First-principles data

1. low-density non-crystalline InGaZnO4 (mass density 5.24 g/cm³), H atom (neighbours Ga at 1.63 Å (which has 3 O), Zn at 1.76 Å (3 O); nearest O at 2.65 and 2.70 Å) at an O vacancy holding one H (charge -1; as H on metal; the missing O was bonded to 1 In, 1 Ga and 1 Zn; nearest metals Zn at 1.6 Å, Ga at 2.1 Å, In at 2.7 Å, In at 3.6 Å and In at 3.7 Å): LAK on r²SCAN geometries (remark: such values missed their lab check, which had only other elements; a learned potential made the glass; metals trap two of the electrons, and in HSE06 such forms are almost never as stable as charge +1; includes a lasting rearrangement of the glass) quadrupolar coupling C_Q(²H) 0.098 MHz, asymmetry ηQ of the quadrupole coupling tensor 0.03